{"formula": "NbIr2", "sg": "I41/amd", "case": "(101) surface, 7.7 Å film", "xc": "LDA", "vacuum work function [eV]": 4.1}
{"formula": "Y4ZnGa3", "sg": "Imm2", "case": "(010) surface, 4.3 Å film", "xc": "HSE", "vacuum work function [eV]": 3.0}
{"formula": "V2MoSi", "sg": "Ama2", "case": "(110) surface, 5.8 Å film", "xc": "r²SCAN+D3(BJ)", "vacuum work function [eV]": 4.1}
{"formula": "Ru2SrGe2(100) surface", "sg": "#139", "case": "8.6 Å slab", "xc": "LDA", "vacuum work function [eV]": 4.2}
{"formula": "TaCoCuAl", "sg": "P4mm", "case": "(110) surface, 9.9 Å film", "xc": "HSE", "vacuum work function [eV]": 4.4}
{"formula": "AgIrMoW(010) surface", "sg": "#25", "case": "15.7 Å slab", "xc": "GGA-PBEsol", "vacuum work function [eV]": 5.0}
{"formula": "Sn2Al3PtCa3", "case": "(10-10) thin film, approximately 12 Å thick, indexed in the ordered unit cell, with Li on the outermost Ca sites", "xc": "HSE", "vacuum work function [eV]": 4.3}
{"formula": "IrPtGe2", "sg": "P21/m", "case": "(001) surface, 6.2 Å film", "xc": "GGA-PBEsol", "vacuum work function [eV]": 4.5}
{"formula": "Cs2NaFeH6", "sg": "P-3m1", "case": "(11-20) surface, 6.2 Å film", "xc": "GGA-PBEsol", "vacuum work function [eV]": 2.0}
{"formula": "AlPt5(010) surface", "sg": "#65", "case": "11.7 Å slab", "xc": "r²SCAN", "vacuum work function [eV]": 5.4}
{"formula": "WNb2S5Se", "sg": "#8", "case": "2D sheet, 1 monolayer", "xc": "r²SCAN+D3(BJ)", "remark": "doubtful", "vacuum work function [eV]": 6.1}
{"formula": "AlCuNiTi", "case": "(110) thin film, ca. 8 Å thick, outermost aluminum exchanged for platinum", "xc": "GGA-PBEsol", "vacuum work function [eV]": 4.8}